Simulation summary

r²SCAN+rVV10 predicts that the (101) surface of HfSeS (space group P2/m, monoclinic) has an ionization energy of 6.12 eV.

optB86b-vdW predicts that the (0001) surface of BiSbBr6 (space group P312) has an ionization energy of 6.81 eV.

r²SCAN+rVV10 predicts that the (111) surface of NaAcTe2 (space group Fm-3m, cubic) has an ionization energy of 4.49 eV.

r²SCAN+rVV10 gives the (0001) surface of zinc(II) hydroxide (space group P-3m1, trigonal) an ionization energy of 3.97 eV.